Crystal  Case  Functional  Remark  Result
silicon-I  N_{Si}–O_{i} pair, charge 0, spin 1/2, about C1 symmetry, nucleus: Si with 3 Si at 2.32 to 2.33 Å, with the most spin  HSE06  -  net spin within the atom's Voronoi cell 0.573 electrons; PAW-sphere s spin population of the atom 0.030 electrons; PAW-sphere p spin population of the atom 0.197 electrons; atomic d spin population ρ_d (PAW sphere) -0.002 electrons
gaseous F2⁺  doublet, cation of: fluorine  ωB97X-D3(BJ)  -  Hirshfeld charge on each F atom 0.50 e; per-atom F Hirshfeld spin population 0.50
F at an interstitial site in a-InGaZnO4  site occupied as fluoride at defect charge -1, F bound 1.90 Å from Ga and 2.07 Å from Zn, electron chemical potential at the CBM, ½F2 reference state  DD-PBE0  a learned potential made the glass; not checked against measurements; one site in one model  formation energy in charge state -1 -3.41 eV
Ti_5 cluster on monolayer MoS2  -  r2SCAN+rVV10  this method missed its lab check; reactions weren't searched for, so a lower one may exist  ΔE (surface-bond-breaking vs lowest-energy intact configuration) -4.21 eV
acac adsorbed on Cu(111)  acac: acetylacetonate  rev-vdW-DF2  -  shortest O–Cu bond length between adsorbate and surface 2.07 Å; longest C-C bond length in the adsorbate 1.50 Å; C–O bond distance in the adsorbate 1.29 Å
[Ta(NCS)(OH)4(H2O)](aq)  distorted octahedral, singlet, ligand bound by 1 N; ligand, in any protonation state: thiocyanate  ωB97M-V/SMD//B3LYP-D4 with no outer waters  -  IAO partial charge of Ta 1.96 e; IAO charge on the NCS ligand -0.65 e; IAO group charge averaged over the hydroxide ligands -0.37 e; IAO charge on the water ligand 0.19 e; IAO charge on the most positive H 0.443 e
the gas-phase dissociation AlMe2(CH2SiMe3) → AlMe2 + CH2SiMe3  -  r2SCAN-D4//ωB97X-D3(BJ)  not checked against measurements  bond dissociation energy (BDE) at 0 K 3.34 eV
MoF6 on the (001) face of fluorinated monoclinic HfO2 with 7.6 bridging F/nm²  molecularly adsorbed at 0.95 per nm²  r2SCAN+rVV10  partly dissociated, with a bond stretched by over 18%; one of several forms of this termination; the surface is metastable, as it has a lower form; at best metastable, as a reacted form is lower in r2SCAN+rVV10  E_def,surf 1.94 eV; adsorbate strain energy (distortion/interaction analysis) 3.43 eV; interaction energy of the strained adsorbate and surface in the distortion/interaction analysis -7.02 eV; nonlocal dispersion component of E_ads -0.53 eV
Zr(NEtMe)4 adsorbed on amorphous SiO2 with 4.1 OH per nm²  molecularly adsorbed at 0.69 per nm²  r2SCAN+rVV10  one small patch, and a learned potential made the glass; the surface is metastable, as it has a lower form; at best metastable, as a reacted form is lower in r2SCAN+rVV10  shortest O-H···N hydrogen bond length, from surface H to acceptor N 1.60 Å; maximum change in Zr–N bond length upon adsorption 0.086 Å; maximum change in C–N bond length upon adsorption 0.023 Å
film of nitrogen-terminated, (111)-oriented rock-salt TiN, 3 atomic planes thick, between two (110) faces of C11b-phase MoSi2  bottom-up layer order, 3:7:3 surface meshes in the common cell, largest strain 0.8%, in-plane misorientation of close-packed rows 19° between layers 1 and 2 and 19° between layers 2 and 3  r2SCAN  an idealized interface  interlayer spacing at the TiN/top MoSi2 interface 1.66 Å; minimum N-Si distance at the interface between the TiN and the upper MoSi2 1.82 Å; minimum N-Mo distance at the interface between the TiN and the upper MoSi2 2.13 Å; minimum Ti-Si distance at the interface between the TiN and the upper MoSi2 2.98 Å; minimum Ti-Mo distance at the interface between the TiN and the upper MoSi2 2.75 Å
amorphous AlF3  reaction Al(NMe2)2* + F* + Ga(NMe2)3(g) → Al(NMe2)3* + GaF(NMe2)2(g) at a top Al atom (originally bonded to 5 F), 1.39 nm^2 surface supercell  rev-vdW-DF2//r2SCAN+rVV10  not checked against measurements; one site of one small amorphous model  reaction energy of ligand uptake 0.65 eV
wurtzite zinc oxide  Mg_{Zn}–H_{i} pair, defect charge of +1  r2SCAN  such values missed their lab check, which had only other elements  initial-state Zn 2p core-level binding-energy shift relative to the perfect crystal, averaged over 2 atoms 2.7 Å from the defect center 0.64 eV; Zn 2p E_B(defective) − E_B(pristine) in the initial-state picture for an atom 2.9 Å from the defect centre 1.33 eV; initial-state Zn 2p core-level binding-energy shift relative to the perfect crystal, averaged over 2 atoms 4.2 Å from the defect center 0.28 eV; Zn 2p E_B(defective) − E_B(pristine) in the initial-state picture for an atom 4.8 Å from the defect centre 0.61 eV; initial-state Zn 2p core-level binding-energy shift relative to the perfect crystal, averaged over 2 atoms 5.3 Å from the defect center 0.60 eV